Calculated properties

compound & space group & method & result \\
\hline
LuBiB15C11N15H26Te3 & P1 & r²SCAN with spin-orbit coupling & VB-edge spin splitting Δv from r2SCAN 0.000 meV; linear-in-k spin-splitting parameter of the valence band edge from r²SCAN 0.06 eV Å; Rashba contribution to the spin texture at the valence band edge (r2SCAN) 50 %; proportion of spin along one axis at the top of the valence band (r2SCAN meta-GGA) 100 %; r2SCAN overall share of valence-band-edge spins along a single axis 53 % \\
Be₃CdTe₄ & P4̄m2 & r²SCAN with spin-orbit coupling & VB-edge spin splitting Δv from r2SCAN 0.000 meV; linear-in-k spin-splitting parameter of the valence band edge from r²SCAN 0.11 eV Å; Rashba contribution to the spin texture at the valence band edge (r2SCAN) 0.00 %; r2SCAN spin splitting at the conduction band minimum 0.000 meV; r2SCAN k-linear spin-splitting coefficient at the CBM 0.17 eV Å \\
Bi₂Br₂IPTe₃ & Cm & r²SCAN with spin-orbit coupling & VB-edge spin splitting Δv from r2SCAN 160 meV; linear-in-k spin-splitting parameter of the valence band edge from r²SCAN 2.03 eV Å; Rashba contribution to the spin texture at the valence band edge (r2SCAN) 99 %; proportion of spin along one axis at the top of the valence band (r2SCAN meta-GGA) 60 %; r2SCAN overall share of valence-band-edge spins along a single axis 58 % \\
MgNaScSe₂Te & R3m & r²SCAN with spin-orbit coupling & VB-edge spin splitting Δv from r2SCAN 0.000 meV; linear-in-k spin-splitting parameter of the valence band edge from r²SCAN 0.00 eV Å; Rashba contribution to the spin texture at the valence band edge (r2SCAN) 0.00 %; r2SCAN spin splitting at the conduction band minimum 0.000 meV; r2SCAN k-linear spin-splitting coefficient at the CBM 0.07 eV Å \\